Calculated properties

Eu2ZnAl7 [P4mm] was studied in DFT-r2SCAN, where its net magnetization equals 1.4 μB/atom.